formula	functional	W-Cl distance (new bond in the first product) [Å]	W-Cl Mayer bond order (new bond in the first product)	Hirshfeld charge on the W in the first product [e]	H-F distance (new bond in the second product) [Å]	H-F Mayer bond order (new bond in the second product)
the gas-phase protolysis WClF5 + HCl → WCl2F4 + HF	ωB97X-D3(BJ)	2.27	1.14	0.84	0.93	0.97